{"compound": "InPr2Te", "space_group": "R-3m", "method": "r2SCAN+rVV10", "ΔH_f [eV per atom]": -1.12}
{"compound": "Al4Cu8In4PTe15", "space_group": "P1", "method": "DFT-r2SCAN", "ΔH_f [eV per atom]": -0.37}
{"compound": "AgBCaNi3", "space_group": "P6/mmm", "method": "r2SCAN+rVV10", "ΔH_f [eV per atom]": -0.30}
{"compound": "ordered Ga0.5Al0.5Sb", "space_group": "R3m", "method": "DFT-r2SCAN", "ΔH_f [eV per atom]": -0.25}
{"compound": "Ca2GeO4", "space_group": "Pnma", "method": "DFT-r2SCAN", "ΔH_f [eV per atom]": -2.80}
{"compound": "NbPSc", "space_group": "Pnma", "method": "DFT-r2SCAN", "ΔH_f [eV per atom]": -1.16}
{"compound": "MnPt7Sb2", "space_group": "I4/mmm", "method": "DFT-r2SCAN", "ΔH_f [eV per atom]": -0.41}
{"compound": "Br32Ga8Ge3Pt", "space_group": "C2/m", "method": "rev-vdW-DF2", "ΔH_f [eV per atom]": -0.69}